DFT results

When Nb3TiN4 (Pm-3m, #221) is calculated with DFT-r2SCAN, the theoretical band gap Eg is 0.00 eV.
We ran DFT-HSE06 on SnGaLiSe4 (I-4, #82) and found that its theoretical band gap Eg is 2.30 eV.